{"compound": "W in place of one Si atom in the top plane of the Ni/Si-terminated NiSi(010) surface", "system": "axes b < a < c", "method": "rev-vdW-DF2", "height of the tungsten atom over the uppermost atoms of the pristine surface [angstrom]": 0.11, "off-centre displacement of the tungsten atom [angstrom]": 0.41, "d_min(W–Ni) [angstrom]": 2.41, "d_min(W–Si) [angstrom]": 2.68, "partial charge on W from Bader analysis [e]": 0.53, "largest atomic displacement in the host lattice [angstrom]": 0.35}